DFT results

When the band of the bend of CH bonded to two C and Hf (the 5th highest in wavenumber of 6 such; 2 modes per cell) at the reacting site before the step O-Hf(C5H5)(NMe2)(OH)* + H2O → O-Hf(C5H5)(OH)2* + HNMe2 (earlier: HfCp(NMe2)3 binds at O-H and loses NMe2 as HNMe2, then H2O replaces the grafted group's NMe2 with OH, releasing HNMe2) on hydroxylated α-cristobalite SiO2(101) (single silanols, 4.9 OH/nm²) (1.6 nm² supercell) is calculated with rev-vdW-DF2 (remark: not checked against measurements), the infrared intensity I⊥ (per cell, field perpendicular to the surface plane) is 0.2 km/mol.

When the band of the rock of NH2 bonded to Si (mixed with the motion of the slab's own bonds; 7 modes per cell) at the reacting site before the step N-H* + HfI4 → N-HfI3* + HI on (0001) face of beta-Si3N4 carrying 6.0 NH2 sites and 6.0 NH sites per nm² (1.5 nm² supercell) is calculated with PBEsol (remark: not checked against measurements; rough, from few k-points), the IR band intensity per simulation cell (sum over both field directions parallel to the surface) is 1300 km/mol.

When the band of the Si-O stretch of O bonded to Ga and Si (mixed with the Ga-O stretch of O bonded to Ga and Si; one mode per cell) at the reacting site after the step O-H* + SiH3(NiPr2) → O-SiH3* + HNiPr2 on OH-terminated amorphous InGaZnO4 (6.9 OH nm⁻²) (1.2 nm² supercell) is calculated with PBEsol (remark: not checked against measurements; one small patch, and a learned potential made the glass; the product may have lower forms; rough, from few k-points), the IR band intensity per simulation cell (sum over both field directions parallel to the surface) is 170 km/mol.

When the band of the skeletal bend at CH bonded to two C and Ru (mixed with the antisymmetric Ru-C stretch of CH bonded to two C and Ru; the lower in wavenumber of 2 such; 2 modes per cell) at the reacting site after the step RuCp2 → Ru(C5H5)* + C5H5* on Rh(111) (clean) (1.0 nm² supercell) is calculated with PBEsol (remark: not checked against measurements; the product may have lower forms), the infrared intensity I⊥ (per cell, field perpendicular to the surface plane) is 0.0 km/mol.